Calculated properties

- AgCuI2(11-20) surface in P3m1, 8.6 Å film: PBEsol ionization energy 5.0 eV
- AlGa5P3As3 in Cm: GFN1-xTB (tight binding) shear modulus (Hill average) 32.45 GPa, Young's modulus (Hill average) 83.13 GPa, highest zone-centre vibration of the computed cell 379.8 cm⁻¹, energy of mixing from Al2PAs and Ga2PAs in the R3m structure -19.71 meV/atom, Poisson's ratio (Hill average) 0.281, Vickers hardness (empirical estimate) 4.900 GPa
- AgCu2Sn(001) surface in Cmcm, 6.6 Å film: r2SCAN (remark: doubtful) density of states within about 0.2 eV of the Fermi level 0.387 states/eV per atom
- ordered In0.2Al0.8P0.5Sb0.1As0.4 in Cm: PBE formation energy -0.4 eV/atom
- ordered W0.5Mo0.5Te2 in Pm, point defect Te(Mo)^0 (site 2 of 2), 24-atom cell, from the pure elements: rVV10 formation energy 2.4 eV
- wurtzite MgO(11-20) surface in P63mc, 16.5 Å film: r²SCAN+D4 ionization energy 5.9 eV; vs measured: MgO (Fm-3m): ionisation energy 6.7 eV (MIES)
- NaOH in Pbcm: HSE06@PBE calculated widest gap near the Fermi level 5.220 eV, calculated gap between filled and empty levels 5.220 eV
- Hf3AlN in Cmcm: RPBE calculated band gap 0.0 eV